Computed values

| Crystal | Symmetry | Functional | Remark | Mixing enthalpy with respect to Cc Ga2S3 and Cc Al2S3 [meV atom⁻¹] |
|---|---|---|---|---|
| GaAl3S6 | P1 | HSE | doubtful: it includes the strain energy of another functional's geometry | 1.432 |